Computed values

r2SCAN + transition-state theory gives missing oxygen atom in an amorphous InGaZnO4 network quenched at 3 K/ps (168-atom model no. 7) (remark: a learned potential made the glass; not checked against measurements; the highest saddle's energy is only estimated) an Ea of defect diffusion in charge state +2, 100–400 °C of 1.21 eV and a log₁₀(D₀ / cm² s⁻¹) for charge state +2, 100–400 °C of -3.2. r2SCAN + transition-state theory gives H at an interstitial site in amorphous In-Ga-Zn oxide (In:Ga:Zn = 3:1:2 at. ratio) (168-atom model no. 7) (remark: a learned potential made the glass; the activation energy is too high, to judge by measurements) an Ea of defect diffusion in charge state +1, 100–400 °C of 1.33 eV and a log₁₀(D₀ / cm² s⁻¹) for charge state +1, 100–400 °C of -0.4. HISS + transition-state theory with r2SCAN prefactors predicts that H at an interstitial site in amorphous In-Ga-Zn oxide (In:Ga:Zn = 5:1:3 at. ratio) (168-atom model no. 3) (remark: a learned potential made the glass; the activation energy is too high, to judge by measurements) has an Ea of defect diffusion in charge state +1, 100–400 °C of 1.35 eV and a log₁₀(D₀ / cm² s⁻¹) for charge state +1, 100–400 °C of -1.9. HSE06 + transition-state theory with r2SCAN prefactors predicts that hydrogen interstitial defect in a-Ga-Zn-O, Ga/Zn = 2/1 (168-atom model no. 3) (remark: a learned potential made the glass; the activation energy is too high, to judge by measurements) has an Ea of defect diffusion in charge state +1, 100–400 °C of 1.28 eV and a log₁₀(D₀ / cm² s⁻¹) for charge state +1, 100–400 °C of -1.8. HSE06 + transition-state theory with r2SCAN prefactors predicts that oxygen vacancy in amorphous mixed In–Ga oxide, metal ratio In:Ga = 1:1 (180-atom model no. 7) (remark: a learned potential made the glass; not checked against measurements; corrected for the glass's own relaxation) has an Ea of defect diffusion in charge state +2, 100–400 °C of 1.23 eV and a log₁₀(D₀ / cm² s⁻¹) for charge state +2, 100–400 °C of -3.0. r2SCAN + transition-state theory gives H at an interstitial site in amorphous In-Ga-Zn oxide (In:Ga:Zn = 2:1:3 at. ratio) (162-atom model no. 4) (remark: a learned potential made the glass; the activation energy is too high, to judge by measurements) an Ea of defect diffusion in charge state +1, 100–400 °C of 1.18 eV and a log₁₀(D₀ / cm² s⁻¹) for charge state +1, 100–400 °C of -1.4. r2SCAN + transition-state theory predicts that interstitial H in amorphous Ga-Zn oxide (Ga:Zn = 1:1) (162-atom sample no. 1) (remark: a learned potential made the glass; the activation energy is too high, to judge by measurements) has an Ea of defect diffusion in charge state +1, 100–400 °C of 1.17 eV and a log₁₀(D₀ / cm² s⁻¹) for charge state +1, 100–400 °C of -0.9. r2SCAN + transition-state theory gives O-site vacancy in amorphous quaternary In–Ga–Zn–O, In:Ga:Zn = 1:3:6 (154-atom model no. 2) (remark: a learned potential made the glass; not checked against measurements; corrected for the glass's own relaxation) an Ea of defect diffusion in charge state +2, 100–400 °C of 1.69 eV and a log₁₀(D₀ / cm² s⁻¹) for charge state +2, 100–400 °C of -0.9. HISS + transition-state theory with r2SCAN prefactors gives H at an interstitial site in amorphous In-Ga-Zn oxide (In:Ga:Zn = 2:1:1 at. ratio) (171-atom model no. 3) (remark: a learned potential made the glass; the activation energy is too high, to judge by measurements; the highest saddle's energy is only estimated) an Ea of defect diffusion in charge state +1, 100–400 °C of 1.62 eV and a log₁₀(D₀ / cm² s⁻¹) for charge state +1, 100–400 °C of 0.1. r2SCAN + transition-state theory gives H at an interstitial site in amorphous In-Ga-Zn oxide (In:Ga:Zn = 10:1:1 at. ratio) (177-atom model no. 1) (remark: a learned potential made the glass; the activation energy is too high, to judge by measurements) an Ea of defect diffusion in charge state +1, 100–400 °C of 1.61 eV and a log₁₀(D₀ / cm² s⁻¹) for charge state +1, 100–400 °C of -0.6. DD-PBE0 + transition-state theory with r2SCAN prefactors predicts that hydrogen interstitial defect in a-Ga-Zn-O, Ga/Zn = 5/1 (174-atom model no. 4) (remark: a learned potential made the glass; the activation energy is too high, to judge by measurements) has an Ea of defect diffusion in charge state +1, 100–400 °C of 1.63 eV and a log₁₀(D₀ / cm² s⁻¹) for charge state +1, 100–400 °C of -0.8.